Computed values

Formula; Symmetry; System; Functional; Remark; Result
TaMoTe4; -; sheet; WC; doubtful; density of states within about 0.4 eV of the Fermi level 0.598 states/eV per atom
W₂CsO₆; Fd3̄m, no. 227; -; PBEsol; -; density of states within about 0.4 eV of the Fermi level 0.503 states/eV per atom
Al₄Ti₈CN₃; P3̄m1, no. 164; -; PBEsol; -; density of states within about 0.4 eV of the Fermi level 0.440 states/eV per atom
ordered Hf₀.₅Ti₀.₅H₂; R3̄m, no. 166; -; revPBE; -; density of states within about 0.4 eV of the Fermi level 0.386 states/eV per atom
CdHgLuEu; I4̄m2, no. 119; -; PBE; doubtful; "density of states within about 0.4 eV of the Fermi level 1.513 states/eV per atom; spin polarisation near the Fermi level 55.69 %"
In₂Co₅TiN₂; I4/mmm, no. 139; -; PBEsol; -; "density of states within about 0.4 eV of the Fermi level 0.767 states/eV per atom; spin polarisation near the Fermi level -19.37 %; highest zone-centre vibration of the computed cell 682.1 cm⁻¹; largest spin moment on one atom 0.922 μB; energy of mixing from Ti3InN and Co3InN in the Pm-3m structure 8.689 meV/atom"
Al₃Ga₃N₅P; P3m1, no. 156; Pb on the Al site (site 2 of 3), 1 in 9; optB88-vdW; -; density of states within about 0.4 eV of the Fermi level 0.095 states/eV per atom
ordered Si₀.₅Ge₂.₅C; P4̄2m, no. 111; In on the Ge site (next to 4 Ge), 1 in 20; LDA; -; density of states within about 0.4 eV of the Fermi level 0.192 states/eV per atom